{"formula": "Ti5Ga2N (titanium gallium nitride)", "sg": "I4/mmm, No. 139", "case": "partner: MgO(001)", "xc": "r2SCAN+rVV10", "adhesion energy per unit area on MgO(001) at the r²SCAN+rVV10 level [J/m2]": 2.31}
{"formula": "junction between GaN and Al0.8125In0.1875N, (0001) orientation, at the in-plane lattice constant of GaN", "xc": "HSE06 with spin–orbit coupling", "ΔEc (second layer relative to the first layer) [eV]": 0.309, "calculated band gap Eg of the first layer [eV]": 3.22}
{"formula": "Nb5S4", "sg": "I4/m", "xc": "r2SCAN", "work of adhesion Wad on Al(001) (r2SCAN) [J/m2]": 1.14, "r2SCAN interface energy with Al(001) [J/m2]": 0.84, "Wad/W_coh with Al(001) (r2SCAN)": 0.53}
{"formula": "P4mm BaTiO3(110) on Immm CsS(011)", "xc": "r2SCAN+rVV10", "interfacial work of separation [J/m2]": 0.570, "shortest interfacial contact distance [Å]": 2.75}
{"formula": "chalcopyrite BeGeAs2", "xc": "G₀W₀@r2SCAN (with r2SCAN's spin-orbit coupling added)", "calculated min. direct gap (G0W0, incl. SOC) [eV]": 1.80, "calculated G₀W₀+SOC gap difference Eg(direct) − Eg(fundamental) [eV]": 0.37}
{"formula": "Fm-3m LiBr(110) on Pbam Ca2SnO4(101)", "xc": "r2SCAN+rVV10 with HSE06 band edges", "ΔEv (film relative to the substrate) [eV]": 0.129, "ΔEc (film relative to the substrate) [eV]": 1.79}
{"formula": "monoclinic Ga2O3(100) with a KF(100) overlayer", "xc": "r2SCAN+rVV10", "interfacial work of separation [J/m2]": 0.522, "shortest interfacial contact distance [Å]": 1.98, "interface dipole (ID) [eV]": -2.29}
{"formula": "BiMgZnInO6", "sg": "R3", "xc": "r2SCAN", "G [GPa]": 71, "elastic modulus (E) [GPa]": 184}
{"formula": "thortveitite-type Zn2V2O7", "case": "(110) face", "xc": "r2SCAN", "ionization energy (IE) calculated with a semilocal XC functional [eV]": 7.53, "electron affinity (semilocal DFT) [eV]": 5.24}
{"formula": "Ru(10-10) contact on monoclinic HfO2(10-1)", "xc": "r2SCAN+rVV10 with HSE06 band edges", "remark": "this method failed a lab check: a barrier's change between two metals on one substrate", "ΦBn [eV]": 2.24, "ΦBp [eV]": 3.42}
{"formula": "Fm-3m CoSi2(111) on P63/mmc BN(0001)", "xc": "r2SCAN+rVV10 with HSE06 band edges", "remark": "this method failed a lab check: a barrier's change between two metals on one substrate", "ΦBn [eV]": 3.67, "ΦBp [eV]": 1.85}
{"formula": "MnIr(110) with an Ir(110) overlayer, coincidence cell 3", "xc": "r2SCAN+rVV10", "interfacial work of separation [J/m2]": 5.10, "shortest interfacial contact distance [Å]": 2.28, "ΔΦ (film relative to the substrate) [eV]": 0.228}
{"formula": "Y3Si5–InGaAs2(001) interface", "xc": "r2SCAN with HSE06 band edges", "remark": "this method failed a lab check: a barrier's change between two contacts on one III–V crystal; this method failed a lab check: a barrier's change between two nitrides or other such compounds on Si or Ge", "ΦBn [eV]": -0.361, "ΦBp [eV]": 0.880}
{"formula": "BaCuAlSi2S7", "sg": "P3_1, No. 144", "xc": "r2SCAN", "r2SCAN electronic dielectric constant": 5.27}
{"formula": "Hf-Os-Zn compound Hf2OsZn", "sg": "P4/mmm, No. 123", "xc": "r2SCAN", "ΔEf [eV/atom]": -0.50}
{"formula": "Fm-3m LiCl(100) on Fm-3m LiF(100)", "xc": "r2SCAN+rVV10", "interfacial work of separation [J/m2]": 0.224, "shortest interfacial contact distance [Å]": 2.05, "interface dipole (ID) [eV]": 0.969}
{"formula": "NiZnAs (nickel zinc arsenide)", "sg": "F-43m, No. 216", "xc": "PBEsol", "B0 [GPa]": 128}
{"formula": "BaZrO3(100)/SrTiO3(100) stack", "xc": "r2SCAN+rVV10 with HSE06 band edges", "ΔEv (film relative to the substrate) [eV]": -0.401, "ΔEc (film relative to the substrate) [eV]": 0.943}
{"formula": "Li2O(111)/Zr3N4(100) stack", "xc": "r2SCAN+rVV10 with HSE06 band edges", "ΔEv (film relative to the substrate) [eV]": -1.63, "ΔEc (film relative to the substrate) [eV]": 3.09}
{"formula": "ZnCl2(100)/BaS(100) stack", "xc": "r2SCAN+rVV10 with HSE06 band edges", "ΔEv (film relative to the substrate) [eV]": -2.33, "ΔEc (film relative to the substrate) [eV]": 0.168}
{"formula": "AlSb(111)A with a Pt(111) overlayer, coincidence cell 4", "xc": "r2SCAN+rVV10", "remark": "this method failed a lab check: work of separation", "interfacial work of separation [J/m2]": 3.08}
{"formula": "junction between Ga0.1875In0.8125As and AlSb0.5625As0.4375, (001) orientation, at the in-plane lattice constant of In0.75Al0.25As", "xc": "HSE06 with spin–orbit coupling", "ΔEc (second layer relative to the first layer) [eV]": 1.04, "ΔEv (first layer relative to the second layer) [eV]": 0.0242, "calculated band gap Eg of the first layer [eV]": 0.406, "calculated band gap Eg of the second layer [eV]": 1.47}
{"formula": "Gd2O3(110) with a rhombohedral LaAlO3(10-14) overlayer", "xc": "r2SCAN+rVV10", "interfacial work of separation [J/m2]": 1.57, "shortest interfacial contact distance [Å]": 2.22, "interface dipole (ID) [eV]": 1.99}
{"formula": "Si3Ge(112) [diamond structure (110)] with a Pt(110) overlayer", "xc": "r2SCAN+rVV10", "remark": "this method failed a lab check: work of separation", "interfacial work of separation [J/m2]": 4.82}